DFT results

DFT-r2SCAN gives Ca<sub>4</sub>YS<sub>5</sub> [I4/mmm, No. 139] a shortest Y–S distance of 2.78 Å and a shortest Ca–S distance of 2.82 Å.
r2SCAN+rVV10 gives Sr2YbI6 [P-31m] a shortest Yb–I distance of 3.12 Å and a shortest Sr–I distance of 3.26 Å.
DFT-r2SCAN gives Sc4RuCu2Zn [R-3m] a shortest Sc–Ru distance of 2.73 Å, a shortest Sc–Cu distance of 2.76 Å and a shortest Sc–Zn distance of 2.85 Å.
DFT-r2SCAN gives RbPaWO6 [Imma] a shortest W–O distance of 1.91 Å, a shortest Pa–O distance of 2.14 Å and a shortest Rb–O distance of 3.28 Å.